Relaxed structures from a DFT study of these cases:
- the etch step (*N)2(*NH)SiF + F2(g) → (*N)2SiF2···*NHF (F2 adding across the Si-N back bond (to *NH)) on amorphous Si3N4 with 4.3 F and 4.3 NH per nm²
- the etch step F2(g) → F (on a further H) + F (on a further Si), with the surface's N-Si and Si-N and N-H and Si-N parted, which frees HF, with the surface's N-Si, N-Si and N-N formed (the first reaction of F2 near the Si-N back bond (to *NH) of (*N)2(*NH)SiF) on amorphous Si3N4 with 4.3 F and 4.3 NH per nm²

They can include metastable forms, forms that only their symmetry keeps from distorting, and reference structures, such as a clean host or a free molecule. Many lattices were held, and may come from another functional. Learned potentials proposed many of the starting structures, and made any amorphous part.

A slab (7 F, 18 H, 41 N and 31 Si atoms), relaxed in r2SCAN+rVV10 with the first 39 atoms held:
97
Lattice="10.7284 0 0 0.5929 10.8538 0 0 0 25" pbc="T T F"
H 2.188 4.547 6
H 5.754 2.33 6.18
H 10.494 4.261 6.169
H 3.997 7.335 6.398
H 6.981 8.052 6.418
H 3.483 2.948 6.589
H 6.258 10.457 6.727
H 5.228 4.859 6.786
Si 1.007 4.577 6.898
H 1.956 8.568 7.009
H 10.335 1.802 7.179
N 3.734 6.919 7.282
Si 5.192 1.868 7.478
N 3.711 2.662 7.536
N 8.811 6.255 7.483
H 2.967 10.382 7.474
N 5.474 0.144 7.553
H 8.732 0.884 7.606
H 11.187 8.916 7.608
N 0.959 6.191 7.706
Si 7.428 7.49 7.714
N 8.138 0.096 7.828
Si 4.791 5.75 7.882
Si 2.231 7.385 7.867
N 10.335 8.554 8.019
N 1.193 3.546 8.275
Si 10.277 6.88 8.401
N 3.258 10.443 8.433
Si 10.619 2.415 8.501
N 6.178 6.616 8.522
Si 6.697 0.455 8.707
N 6.376 2.136 8.839
Si 2.889 3.427 8.774
Si 9.291 9.658 8.783
Si 8.696 4.95 8.914
N 7.897 8.588 8.904
N 9.094 3.269 8.985
N 3.942 4.813 9.137
N 2.371 7.853 9.543
N 0.474 1.163 9.412
Si 2.132 0.803 9.547
Si 3.32 9.262 9.665
Si 7.519 3.033 9.823
N 9.817 5.961 9.789
N 7.264 4.751 9.877
N 3.083 2.156 10.007
Si 6.64 9.016 10.043
Si 6.405 6.208 10.199
N 4.909 8.988 10.2
N 7.3 10.552 10.337
N 9.903 10.257 10.394
Si 10.721 0.25 10.784
Si 3.97 5.068 10.833
N 2.336 10.367 10.774
N 6.911 7.651 11.1
N 4.976 6.34 11.178
Si 2.031 7.054 11.152
N 2.37 5.348 11.321
N 7.95 2.455 11.38
Si 10.088 5.708 11.441
N 4.734 3.746 11.541
Si 3.798 2.343 11.632
Si 8.587 10.277 11.609
Si 4.829 8.022 11.689
N 10.619 4.086 11.798
N 0.442 7.029 11.784
N 10.716 1.342 12.12
N 3.102 8.072 12.078
N 4.958 1.223 12.243
Si 9.576 2.683 12.164
H 5.168 3.971 12.434
Si 1.533 4.234 12.379
N 8.726 5.962 12.449
N 8.937 8.704 12.364
Si 2.475 9.624 12.434
Si 6.729 1.679 12.521
Si 7.874 7.423 12.492
N 2.372 2.735 12.589
Si 10.537 8.301 12.721
N 7.588 0.33 12.93
N 5.375 9.167 12.908
N 0.857 9.61 12.874
N 2.608 0.08 13.233
Si 1.442 1.416 13.183
H 8.546 5.277 13.177
Si 4.95 10.814 13.256
F 6.516 2.821 13.619
F 9.185 2.921 13.684
F 1.448 4.918 13.81
F 6.994 7.262 13.811
H 5.72 8.76 13.774
N 0.619 8.68 14.19
H 8.797 10.745 14.241
F 0.898 1.704 14.626
F 4.889 0.19 14.726
H 10.759 9.301 14.769
F 9.267 10.39 15.05

A slab (7 F, 18 H, 41 N and 31 Si atoms), relaxed in r2SCAN+rVV10 with the first 39 atoms held:
97
Lattice="10.7284 0 0 0.5929 10.8538 0 0 0 25" pbc="T T F"
H 2.188 4.547 6
H 5.754 2.33 6.18
H 10.494 4.261 6.169
H 3.997 7.335 6.398
H 6.981 8.052 6.418
H 3.483 2.948 6.589
H 6.258 10.457 6.727
H 5.228 4.859 6.786
Si 1.007 4.577 6.898
H 1.956 8.568 7.009
H 10.335 1.802 7.179
N 3.734 6.919 7.282
Si 5.192 1.868 7.478
N 3.711 2.662 7.536
N 8.811 6.255 7.483
H 2.967 10.382 7.474
N 5.474 0.144 7.553
H 8.732 0.884 7.606
H 11.187 8.916 7.608
N 0.959 6.191 7.706
Si 7.428 7.49 7.714
N 8.138 0.096 7.828
Si 4.791 5.75 7.882
Si 2.231 7.385 7.867
N 10.335 8.554 8.019
N 1.193 3.546 8.275
Si 10.277 6.88 8.401
N 3.258 10.443 8.433
Si 10.619 2.415 8.501
N 6.178 6.616 8.522
Si 6.697 0.455 8.707
N 6.376 2.136 8.839
Si 2.889 3.427 8.774
Si 9.291 9.658 8.783
Si 8.696 4.95 8.914
N 7.897 8.588 8.904
N 9.094 3.269 8.985
N 3.942 4.813 9.137
N 2.371 7.853 9.543
Si 2.267 0.799 9.617
N 0.543 1.139 9.562
Si 3.482 9.263 9.637
Si 7.495 3.033 9.815
N 9.794 5.96 9.792
N 7.268 4.739 9.882
N 3.086 2.269 10.002
N 4.98 8.641 10.028
Si 6.64 8.916 10.037
Si 6.419 6.199 10.211
N 7.104 10.531 10.347
N 9.644 10.513 10.313
Si 3.923 5.097 10.827
N 3.425 10.565 10.809
Si 10.526 0.254 10.892
Si 1.954 7.073 11.111
N 7.057 7.578 11.068
N 5.007 6.294 11.239
N 2.295 5.341 11.28
N 7.786 2.449 11.418
Si 10.016 5.753 11.46
Si 8.427 10.326 11.517
Si 3.657 2.458 11.632
N 4.645 3.805 11.641
Si 4.685 7.945 11.635
N 0.961 9.678 11.616
N 11.095 7.056 11.743
N 10.495 4.109 11.827
N 3.025 7.999 12.148
N 4.747 1.269 12.218
Si 9.423 2.744 12.232
N 10.48 1.358 12.255
Si 1.428 4.244 12.343
Si 4.373 10.708 12.265
Si 10.635 8.568 12.439
N 8.953 8.858 12.374
Si 6.465 1.749 12.486
N 8.705 6.021 12.535
Si 7.919 7.509 12.505
N 2.207 2.71 12.565
H 4.987 4.093 12.553
N 5.27 9.273 12.616
N 7.377 0.383 12.888
Si 2.126 9.364 12.862
Si 1.272 1.399 13.206
H 8.638 5.407 13.336
N 2.927 10.845 13.311
H 5.524 9.125 13.586
F 6.309 2.781 13.689
F 8.976 3.044 13.732
F 1.399 4.936 13.782
F 7.028 7.562 13.833
H 8.002 10.769 13.781
N 0.853 8.794 13.877
H 0.947 8.129 14.633
F 0.799 1.784 14.669
F 1.66 10.699 16.313
F 1.721 9.488 17.023

A slab (7 F, 18 H, 41 N and 31 Si atoms), relaxed in r2SCAN+rVV10 with the first 39 atoms held:
97
Lattice="10.7284 0 0 0.5929 10.8538 0 0 0 25" pbc="T T F"
H 2.188 4.547 6
H 5.754 2.33 6.18
H 10.494 4.261 6.169
H 3.997 7.335 6.398
H 6.981 8.052 6.418
H 3.483 2.948 6.589
H 6.258 10.457 6.727
H 5.228 4.859 6.786
Si 1.007 4.577 6.898
H 1.956 8.568 7.009
H 10.335 1.802 7.179
N 3.734 6.919 7.282
Si 5.192 1.868 7.478
N 3.711 2.662 7.536
N 8.811 6.255 7.483
H 2.967 10.382 7.474
N 5.474 0.144 7.553
H 8.732 0.884 7.606
H 11.187 8.916 7.608
N 0.959 6.191 7.706
Si 7.428 7.49 7.714
N 8.138 0.096 7.828
Si 4.791 5.75 7.882
Si 2.231 7.385 7.867
N 10.335 8.554 8.019
N 1.193 3.546 8.275
Si 10.277 6.88 8.401
N 3.258 10.443 8.433
Si 10.619 2.415 8.501
N 6.178 6.616 8.522
Si 6.697 0.455 8.707
N 6.376 2.136 8.839
Si 2.889 3.427 8.774
Si 9.291 9.658 8.783
Si 8.696 4.95 8.914
N 7.897 8.588 8.904
N 9.094 3.269 8.985
N 3.942 4.813 9.137
N 2.371 7.853 9.543
Si 2.267 0.799 9.617
N 0.543 1.139 9.561
Si 3.481 9.263 9.637
Si 7.495 3.033 9.815
N 9.794 5.96 9.792
N 7.268 4.74 9.882
N 3.087 2.269 10.002
N 4.98 8.642 10.028
Si 6.64 8.917 10.037
Si 6.419 6.199 10.211
N 7.104 10.532 10.347
N 9.644 10.512 10.313
Si 3.923 5.097 10.827
N 3.424 10.565 10.81
Si 10.525 0.254 10.892
Si 1.954 7.072 11.111
N 7.056 7.579 11.069
N 5.007 6.293 11.239
N 2.295 5.34 11.279
N 7.786 2.449 11.417
Si 10.017 5.752 11.46
Si 8.427 10.326 11.517
Si 3.658 2.457 11.631
N 4.644 3.804 11.64
Si 4.686 7.945 11.635
N 0.96 9.677 11.616
N 11.095 7.055 11.742
N 10.495 4.109 11.827
N 3.025 7.998 12.147
N 4.747 1.269 12.218
Si 9.422 2.743 12.232
N 10.479 1.357 12.254
Si 1.428 4.244 12.342
Si 4.373 10.708 12.266
Si 10.635 8.567 12.439
N 8.953 8.857 12.375
Si 6.465 1.748 12.485
N 8.705 6.021 12.534
Si 7.919 7.509 12.506
N 2.207 2.71 12.563
H 4.986 4.092 12.552
N 5.269 9.274 12.617
N 7.378 0.383 12.888
Si 2.125 9.364 12.861
Si 1.271 1.4 13.206
H 8.634 5.405 13.335
N 2.926 10.845 13.314
H 5.518 9.124 13.588
F 6.309 2.781 13.688
F 8.974 3.043 13.732
F 1.4 4.936 13.782
F 7.026 7.559 13.833
H 8.012 10.774 13.784
N 0.854 8.79 13.876
H 0.945 8.125 14.631
F 0.797 1.798 14.665
F 10.558 0.064 16.206
F 10.721 9.802 16.942

A slab (7 F, 18 H, 41 N and 31 Si atoms), relaxed in r2SCAN+rVV10 with the first 39 atoms held:
97
Lattice="10.7284 0 0 0.5929 10.8538 0 0 0 25" pbc="T T F"
H 2.188 4.547 6
H 5.754 2.33 6.18
H 10.494 4.261 6.169
H 3.997 7.335 6.398
H 6.981 8.052 6.418
H 3.483 2.948 6.589
H 6.258 10.457 6.727
H 5.228 4.859 6.786
Si 1.007 4.577 6.898
H 1.956 8.568 7.009
H 10.335 1.802 7.179
N 3.734 6.919 7.282
Si 5.192 1.868 7.478
N 3.711 2.662 7.536
N 8.811 6.255 7.483
H 2.967 10.382 7.474
N 5.474 0.144 7.553
H 8.732 0.884 7.606
H 11.187 8.916 7.608
N 0.959 6.191 7.706
Si 7.428 7.49 7.714
N 8.138 0.096 7.828
Si 4.791 5.75 7.882
Si 2.231 7.385 7.867
N 10.335 8.554 8.019
N 1.193 3.546 8.275
Si 10.277 6.88 8.401
N 3.258 10.443 8.433
Si 10.619 2.415 8.501
N 6.178 6.616 8.522
Si 6.697 0.455 8.707
N 6.376 2.136 8.839
Si 2.889 3.427 8.774
Si 9.291 9.658 8.783
Si 8.696 4.95 8.914
N 7.897 8.588 8.904
N 9.094 3.269 8.985
N 3.942 4.813 9.137
N 2.371 7.853 9.543
Si 2.249 0.783 9.636
N 0.53 1.134 9.556
Si 3.497 9.247 9.618
Si 7.496 3.034 9.828
N 9.8 5.971 9.798
N 7.27 4.747 9.877
N 3.075 2.25 10.004
N 4.984 8.632 10.008
Si 6.641 8.93 10.027
Si 6.417 6.2 10.208
N 7.078 10.538 10.324
N 9.605 10.52 10.325
Si 3.935 5.086 10.825
Si 10.465 0.31 10.882
N 3.373 10.507 10.852
Si 1.988 7.039 11.082
N 7.014 7.596 11.086
N 5.007 6.285 11.235
N 2.302 5.328 11.264
N 7.816 2.497 11.431
Si 10.026 5.741 11.462
Si 3.667 2.454 11.636
N 4.649 3.798 11.625
Si 4.749 7.944 11.636
N 0.912 9.711 11.594
Si 8.37 10.383 11.564
N 10.514 4.116 11.83
N 0.406 7.052 11.753
N 3.039 7.981 12.107
N 4.757 1.279 12.22
Si 9.414 2.764 12.247
N 10.479 1.382 12.253
Si 1.44 4.245 12.346
Si 10.586 8.564 12.284
N 8.943 8.835 12.341
Si 4.422 10.725 12.296
Si 6.516 1.721 12.528
H 5.049 4.059 12.521
N 8.726 6.025 12.528
Si 7.904 7.494 12.515
N 2.215 2.721 12.57
N 5.243 9.27 12.638
Si 2.247 9.441 12.608
N 7.355 0.36 12.93
Si 1.263 1.424 13.216
N 2.316 0.011 13.303
H 8.592 5.373 13.292
H 5.761 9.272 13.531
F 6.307 2.835 13.651
F 8.999 3.09 13.747
F 1.422 4.98 13.767
F 6.989 7.467 13.808
N 0.928 8.703 13.824
H 7.366 10.515 14.055
H 1.107 7.925 14.461
F 11.206 9.767 14.65
F 0.789 1.819 14.667
F 6.786 10.046 14.766

A slab (7 F, 18 H, 41 N and 31 Si atoms), relaxed in r2SCAN+rVV10 with the first 39 atoms held:
97
Lattice="10.7284 0 0 0.5929 10.8538 0 0 0 22.5" pbc="T T F"
H 2.188 4.547 6
H 5.754 2.33 6.18
H 10.494 4.261 6.169
H 3.997 7.335 6.398
H 6.981 8.052 6.418
H 3.483 2.948 6.589
H 6.258 10.457 6.727
H 5.228 4.859 6.786
Si 1.007 4.577 6.898
H 1.956 8.568 7.009
H 10.335 1.802 7.179
N 3.734 6.919 7.282
Si 5.192 1.868 7.478
N 3.711 2.662 7.536
N 8.811 6.255 7.483
H 2.967 10.382 7.474
N 5.474 0.144 7.553
H 8.732 0.884 7.606
H 11.187 8.916 7.608
N 0.959 6.191 7.706
Si 7.428 7.49 7.714
N 8.138 0.096 7.828
Si 4.791 5.75 7.882
Si 2.231 7.385 7.867
N 10.335 8.554 8.019
N 1.193 3.546 8.275
Si 10.277 6.88 8.401
N 3.258 10.443 8.433
Si 10.619 2.415 8.501
N 6.178 6.616 8.522
Si 6.697 0.455 8.707
N 6.376 2.136 8.839
Si 2.889 3.427 8.774
Si 9.291 9.658 8.783
Si 8.696 4.95 8.914
N 7.897 8.588 8.904
N 9.094 3.269 8.985
N 3.942 4.813 9.137
N 2.371 7.853 9.543
Si 2.211 0.776 9.624
N 0.489 1.078 9.58
Si 3.512 9.248 9.634
Si 7.538 2.996 9.779
N 9.808 5.944 9.781
N 7.282 4.704 9.918
N 3.059 2.236 10.008
N 5.037 8.68 10.102
Si 6.732 8.958 10.144
Si 6.473 6.21 10.219
N 7.027 10.667 10.3
N 9.6 10.41 10.404
Si 3.974 5.056 10.843
N 3.299 10.511 10.829
Si 10.532 0.108 10.967
Si 1.932 7.028 11.116
N 7.192 7.582 11.108
Si 7.749 0.406 11.225
N 8.134 2.126 11.165
N 5.062 6.271 11.244
N 2.34 5.305 11.295
Si 10.002 5.655 11.439
Si 3.639 2.398 11.647
N 4.658 3.718 11.618
N 10.567 4.031 11.747
Si 4.667 7.901 11.663
N 11.068 6.949 11.795
N 0.851 9.538 11.802
Si 9.544 2.657 12.129
N 3.007 7.936 12.153
N 10.54 1.26 12.29
Si 1.461 4.198 12.342
Si 4.189 10.576 12.31
N 4.534 1.127 12.365
H 5.2 3.932 12.447
N 8.612 5.766 12.44
N 2.207 2.651 12.601
Si 7.868 7.275 12.631
Si 10.638 8.358 12.691
N 5.198 9.21 12.682
N 7.145 0.168 12.856
Si 2.087 9.233 12.973
N 9.007 8.436 13.098
H 8.631 5.139 13.239
Si 1.273 1.337 13.271
N 2.838 10.73 13.397
Si 5.819 1.113 13.459
F 8.936 3.036 13.555
H 5.354 9.054 13.673
F 6.23 2.589 13.839
F 1.378 4.889 13.78
F 6.776 7.171 13.794
H 8.761 9.163 13.758
F 8.189 0.348 13.864
N 0.964 8.561 14.049
F 0.799 1.76 14.717
F 5.399 0.42 14.815
H 1.128 7.858 14.755

A slab (7 F, 18 H, 41 N and 31 Si atoms), relaxed in r2SCAN+rVV10 with the first 39 atoms held:
97
Lattice="10.7284 0 0 0.5929 10.8538 0 0 0 22.5" pbc="T T F"
H 2.188 4.547 6
H 5.754 2.33 6.18
H 10.494 4.261 6.169
H 3.997 7.335 6.398
H 6.981 8.052 6.418
H 3.483 2.948 6.589
H 6.258 10.457 6.727
H 5.228 4.859 6.786
Si 1.007 4.577 6.898
H 1.956 8.568 7.009
H 10.335 1.802 7.179
N 3.734 6.919 7.282
Si 5.192 1.868 7.478
N 3.711 2.662 7.536
N 8.811 6.255 7.483
H 2.967 10.382 7.474
N 5.474 0.144 7.553
H 8.732 0.884 7.606
H 11.187 8.916 7.608
N 0.959 6.191 7.706
Si 7.428 7.49 7.714
N 8.138 0.096 7.828
Si 4.791 5.75 7.882
Si 2.231 7.385 7.867
N 10.335 8.554 8.019
N 1.193 3.546 8.275
Si 10.277 6.88 8.401
N 3.258 10.443 8.433
Si 10.619 2.415 8.501
N 6.178 6.616 8.522
Si 6.697 0.455 8.707
N 6.376 2.136 8.839
Si 2.889 3.427 8.774
Si 9.291 9.658 8.783
Si 8.696 4.95 8.914
N 7.897 8.588 8.904
N 9.094 3.269 8.985
N 3.942 4.813 9.137
N 2.371 7.853 9.543
Si 2.274 0.816 9.63
N 0.541 1.148 9.581
Si 3.465 9.272 9.643
Si 7.492 3.024 9.847
N 9.789 5.964 9.794
N 7.294 4.744 9.91
N 3.064 2.306 10.049
N 4.96 8.642 10.026
Si 6.619 8.9 10.036
Si 6.398 6.183 10.213
N 9.648 10.507 10.297
N 7.073 10.533 10.374
Si 3.773 5.157 10.841
N 3.401 10.571 10.821
Si 10.528 0.251 10.893
F 5.808 3.007 11.007
N 2.096 5.386 11.112
Si 1.854 7.109 11.078
N 7.038 7.574 11.072
N 4.971 6.28 11.209
N 7.965 2.333 11.4
Si 9.974 5.776 11.47
Si 8.419 10.357 11.451
Si 4.638 7.935 11.63
N 0.938 9.666 11.615
N 11.004 7.119 11.742
Si 3.486 2.499 11.752
N 10.459 4.14 11.874
N 4.011 4.053 12.09
N 2.972 7.971 12.143
Si 9.469 2.743 12.227
N 4.631 1.321 12.314
N 10.399 1.278 12.303
Si 6.302 2.018 12.253
Si 1.414 4.266 12.332
Si 4.313 10.724 12.303
N 8.874 8.96 12.408
Si 7.87 7.556 12.526
Si 10.569 8.614 12.455
N 1.989 2.632 12.587
N 8.679 6.08 12.566
N 5.215 9.276 12.606
H 4.82 4.208 12.669
N 7.299 0.584 12.901
Si 2.088 9.328 12.875
Si 1.163 1.314 13.276
N 2.871 10.8 13.347
H 8.109 0.966 13.407
H 8.619 5.477 13.378
F 6.311 3.002 13.509
H 5.498 9.132 13.569
F 8.974 2.955 13.745
F 1.475 5.014 13.739
F 6.982 7.598 13.852
N 0.787 8.814 13.893
F 7.278 10.64 13.92
F 0.677 1.631 14.747
H 0.849 8.154 14.654
